Calculations on an O atom (in OH; bonded to H, and to Ge of the surface) of reacted atomic O (turned into OH (with H from the slab, on Ge)) on H-covered Ge(100)-p(2×1) with all dimers doubly occupied (one H per dimer Ge) (at a coverage of 0.78/nm²) with HSE06 ΔSCF on r2SCAN+rVV10 geometries (remark: other products may be lower) yield an O 1s BE (vs. E_vac of the adsorbate-free surface, one-point calibration to experiment) of 535.89 eV.